Computed values

| formula | symmetry | case | functional | remark | result | experiment |
|---|---|---|---|---|---|---|
| MnRh$_{2}$Zr | P4/mmm | neutral point defect $\mathrm{Vac_{Zr}}$, 32-atom cell, from the pure elements | r²SCAN+rVV10 | not the ground state; doubtful: it includes the strain energy of another functional's geometry | energy of formation 4.1 eV | - |
| K2LiBP2 | C2/m | - | SOGGA | - | conduction-band effective mass 0.71 m_e | - |
| La$_{5}$S$_{8}$Y$_{3}$ | R$\bar{3}$m | neutral point defect $\mathrm{Vac_{Y}}$, 32-atom cell, from the pure elements | hybrid DFT (HSE06) | doubtful: it includes the strain energy of another functional's geometry | energy of formation 1.9 eV | - |
| Al$_{3}$AsPSb | P3m1 | neutral point defect $\mathrm{Vac_{As}}$ (site 2 of 2), 48-atom cell | DFT (r2SCAN) | - | mean outward displacement of first-shell atoms from the defect site -0.386 Å; maximum host-atom displacement 1.129 Å | - |
| AuIn$_{2}$Ni$_{3}$ | P$\bar{6}$m2 | neutral point defect $\mathrm{Au_{In}}$ (9-fold site), 36-atom cell, from the pure elements | DFT-PBEsol | - | energy of formation 1.2 eV | - |
| CaGe$_{2}$MnRu | I$\bar{4}$m2 | (100) surface plane, 4.0 Å film | DFT (r2SCAN) | - | workfunction 3.8 eV | - |
| Ca$_{2}$MgS$_{3}$ | P$\bar{3}$m1 | point defect $\mathrm{Zn_{Mg}}$, 1 in 4 | DFT (r2SCAN) | - | substitution energy 2.2 eV | - |
| Cs2KMoCl6 | Fm-3m | - | DFT (LDA) | - | directional harmonic mean hole mass ⟨1/m$_{h}$*⟩⁻¹ 3.075 m_e; largest single-site spin moment (m$_{max}$) 2.338 μ_B | - |
| AgPdY$_{2}$ | P4/mmm | (110) surface plane, 14.9 Å film | HISS | doubtful: it includes the strain energy of another functional's geometry | specific surface energy 1.0 J m⁻² | - |
| AuMgO$_{2}$ | Cmmm | - | SevenNet-0 (machine-learned potential) | - | volume 13 A^3/atom | - |
| Ge$_{2}$Ni$_{3}$SiTi$_{3}$ | P$\bar{6}$2m | (10$\bar{1}$0) surface plane, 16.0 Å film | DFT (LDA) | - | workfunction 3.7 eV | - |
| Ge$_{2}$PdPt$_{3}$ | Pmc2$_{1}$ | (110) surface plane, 9.9 Å film | EV93 | - | workfunction 4.2 eV | - |
| Sr$_{2}$CuO$_{3}$ (distrontium copper trioxide) | Immm | point defect $\mathrm{C_{O}}$ (next to 1 Cu), 1 in 15 | r²SCAN+rVV10 | - | substitution energy 8.1 eV | - |
| SiTe$_{4}$Tl$_{2}$Zn | I$\bar{4}$2m | (100) surface plane, 8.3 Å film | DFT-PBEsol | - | calculated minimum direct band gap 0.875 eV | - |
| Rh2ZnB | Cmcm | - | PET-OMat-S (machine-learned potential) | - | volume 12 A^3/atom | - |
| Lu2SiO5 | P21/c | Ni substituting for Si, 1 in 4 | DFT (r2SCAN) | - | M$_{tot}$ per cell 2 μ_B; largest single-site spin moment (m$_{max}$) 1.220 μ_B | - |
| chalcopyrite zinc germanium diarsenide | - | point defect $\mathrm{Te_{As}}$, 1 in 16 | r²SCAN+SOC | - | calculated max. energy gap near E$_{F}$ 0.385 eV; calculated gap between the highest occupied and lowest unoccupied levels 0.000 eV | undoped ZnGeAs2 (I-42d): band gap = 1.15 eV |
| cubic dizirconium carbide | Fd$\bar{3}$m | (001) surface plane, 7.0 Å film | vdW-DF3-opt1 | doubtful: it includes the strain energy of another functional's geometry | specific surface energy 2.0 J m⁻² | - |
| NiPd7Al8 | R3 | - | DFT (r2SCAN) | - | E$_{form}$ -0.9 eV per atom | - |
| AcCaO$_{6}$Os | P312 | point defect $\mathrm{Br_{O}}$, 1 in 18 | DFT (r2SCAN) | - | density of electronic states g(E) within roughly 0.4 eV on either side of the Fermi level 0.307 states/eV per atom; spin polarization near the Fermi level 63.29 %; M$_{tot}$ per cell 4 μ_B | - |
| Zr3N4 | R-3m | (11-20) surface, 8.5 Å film | hybrid DFT (HSE06) | - | calculated bandgap energy 1.8 eV | bulk Zr3N4 (cubic (c-Zr3N4), I-43d): band gap = 1.6 eV |
| MoS$_{6}$WZr | - | neutral point defect $\mathrm{Mo_{S}}$ (next to 2 Mo and 1 W) in a sheet, 27-atom cell, from the pure elements | hybrid DFT (HSE06) | doubtful: it includes the strain energy of another functional's geometry | energy of formation 3.6 eV | - |
| N$_{4}$Y$_{3}$Zr$_{2}$ | P$\bar{3}$m1 | neutral point defect $\mathrm{Vac_{N}}$ (site 1 of 2), 36-atom cell | DFT-PBEsol | - | density of electronic states g(E) within roughly 0.4 eV on either side of the Fermi level 0.440 states/eV per atom | - |
| rhombohedral CuLaO$_{3}$ | - | point defect $\mathrm{Na_{La}}$, 1 in 8 | r²SCAN+SOC | - | density of electronic states g(E) within roughly 0.4 eV on either side of the Fermi level 0.246 states/eV per atom | - |
| CoCu$_{2}$ | P2/m | - | optB88-vdW | - | net spin moment 0.5 μB/atom | - |
| InGa5AlP7 | Imm2 | neutral Ga vacancy (site 3 of 5), 28-atom cell | DFT-PBEsol | - | mean outward displacement of first-shell atoms from the defect site -0.180 Å; maximum host-atom displacement 0.299 Å | - |
| Ba$_{3}$Fe$_{2}$MgO$_{9}$ | P$\bar{3}$m1 | neutral point defect $\mathrm{Vac_{Fe}}$, 30-atom cell | DFT (r2SCAN) | - | M$_{tot}$ per cell 2 μ_B; largest single-site spin moment (m$_{max}$) 2.360 μ_B | - |
| Au$_{2}$RhY | I4/mmm | (100) surface plane, 8.0 Å film | DFT (LDA) | - | workfunction 4.2 eV | - |
| La3Pd2Ag | R-3c | (11-20) surface, 11.5 Å film | DFT (r2SCAN) | - | specific surface energy 0.9 J m⁻² | - |
| Cu2ZnSnSe4 | I-42m | Re substituting for Sn, 1 in 5 | hybrid DFT (HSE06) | - | calculated max. energy gap near E$_{F}$ 0.664 eV; calculated gap between the highest occupied and lowest unoccupied levels 0.664 eV; M$_{tot}$ per cell 1 μ_B; largest single-site spin moment (m$_{max}$) 0.617 μ_B | undoped Cu2ZnSnSe4 (tetragonal, I-4): band gap = 1.0 eV |
| Si$_{2}$Zr$_{3}$ | P4/mbm | - | SG4 | - | density of electronic states g(E) within roughly 0.4 eV on either side of the Fermi level 0.696 states/eV per atom | - |
| Au$_{3}$Cu$_{7}$ | C2/m | (100) surface plane, 19.9 Å film | r²SCAN+SOC | - | workfunction 4.6 eV | - |